Calculated properties

r²SCAN run on Ti5NbC3N3 [P3m1], neutral N vacancy (site 2 of 3), 48-atom cell, from the pure elements (remark: doubtful) finished: formation energy = 2.1 eV
r²SCAN run on NpSi₃ [P4/mmm], neutral Si monovacancy (VSi) (site 1 of 2), 32-atom cell, Si-rich (remark: doubtful: it includes the strain energy of another functional's geometry) finished: formation energy = 0.5 eV
GGA-PBEsol run on Ca₂CrTaO₆ [C2/m], neutral Ca monovacancy (VCa), 40-atom cell, from the pure elements (remark: not the ground state) finished: formation energy = 5.5 eV
GGA-PBEsol run on La₃Al₂I₂ [P1̄], neutral Al-on-I antisite defect (AlI) (next to 1 I and 4 La), 28-atom cell, from the pure elements finished: formation energy = 3.8 eV
r²SCAN run on LaPd₇ [Fm3̄m], neutral La interstitial (Laᵢ), 32-atom cell, Pd-rich (remark: doubtful) finished: formation energy = 5.5 eV
r²SCAN run on CuIn2Bi2 [C2/c], neutral In interstitial, 30-atom cell, from the pure elements (remark: doubtful) finished: formation energy = 1.1 eV
SCAN+rVV10 run on Al₆AsSb₅ [Pmm2], neutral Sb monovacancy (VSb) (site 2 of 3), 48-atom cell, from the pure elements (remark: doubtful: it includes the strain energy of another functional's geometry) finished: formation energy = 3.7 eV
r²SCAN run on LiZrRhSn [F4̄3m], neutral Sn monovacancy (VSn), 32-atom cell, from the pure elements finished: formation energy = 4.9 eV
GGA-PBEsol run on Y₂AgCu₄Ga₃ [P4̄m2], neutral Ga-on-Y antisite defect (GaY), 30-atom cell, from the pure elements finished: formation energy = 3.0 eV
SevenNet-l3i5 (machine-learned potential) run on Cd₂P₂O₇ [P1̄], neutral Li interstitial (Liᵢ), 44-atom cell, from the pure elements finished: formation energy = -1.8 eV
SCAN+rVV10 run on Bi₃SbSTe₅ [Cm], neutral Te monovacancy (VTe) (site 1 of 5), 30-atom cell, from the pure elements (remark: doubtful: it includes the strain energy of another functional's geometry) finished: formation energy = 1.8 eV
r²SCAN run on CuZnCr4S8 [F222], neutral Cu-on-S antisite (next to 3 Cr and 1 Cu), 28-atom cell, from the pure elements finished: formation energy = 2.9 eV
GGA-PBEsol run on MgCdHgS3 [Cm], neutral Hg vacancy (site 2 of 2), 24-atom cell, from the pure elements (remark: doubtful) finished: formation energy = 3.1 eV
GGA-PBEsol run on Y₃Sc₅N₈ [C2/m], neutral Sc monovacancy (VSc) (site 1 of 3), 32-atom cell, from the pure elements (remark: doubtful) finished: formation energy = 9.8 eV
LDA run on NaZnSb [P4/nmm], neutral Na interstitial (Naᵢ), under -1.5% of biaxial strain in the (001) plane, 24-atom cell, from the pure elements (remark: doubtful: it includes the strain energy of another functional's geometry) finished: formation energy = 0.8 eV
GGA-PBEsol run on ZrCrB [P4/nmm], neutral B interstitial (Bᵢ), 24-atom cell, from the pure elements finished: formation energy = 1.2 eV
r²SCAN run on Fe2Co5Ni [I4/mmm], neutral Ni vacancy, 32-atom cell, from the pure elements finished: formation energy = 1.8 eV
PET-OMat-S+D3(BJ) (machine-learned potential) run on AsS [P2₁2₁2₁], neutral S interstitial (Sᵢ), 32-atom cell, As-rich finished: formation energy = -0.1 eV
HSE run on Ir₃NiB₃ [R3̄], neutral Ni-on-Ir antisite defect (NiIr), 28-atom cell, from the pure elements (remark: doubtful: it includes the strain energy of another functional's geometry) finished: formation energy = 0.4 eV
HSE run on Ta₂PdSe₆ [C2/m], neutral Ta-on-Pd antisite defect (TaPd), 45-atom cell, from the pure elements (remark: doubtful: it includes the strain energy of another functional's geometry) finished: formation energy = 1.2 eV
HSE run on ordered In₀.₅Ga₀.₅P₀.₂₅Sb₀.₇₅ [Amm2], neutral Sb-on-P antisite defect (SbP), 32-atom cell, from the pure elements (remark: doubtful: it includes the strain energy of another functional's geometry) finished: formation energy = -0.1 eV
r2SCAN+D4 run on BaIn₂Te₄ [P4/nbm], neutral In monovacancy (VIn) (site 1 of 2), 28-atom cell, from the pure elements (remark: doubtful: it includes the strain energy of another functional's geometry) finished: formation energy = 3.3 eV
SevenNet-0 (machine-learned potential) run on ordered Mg₀.₅Zn₁.₅SiO₄ [Imm2], neutral O monovacancy (VO) (next to 1 Mg, 1 Si and 2 Zn), 28-atom cell, from the pure elements finished: formation energy = 5.6 eV
r2SCAN+rVV10 run on Cs2LiYI6 [Fm-3m], neutral Cs vacancy, 40-atom cell, from the pure elements (remark: doubtful: it includes the strain energy of another functional's geometry) finished: formation energy = 4.9 eV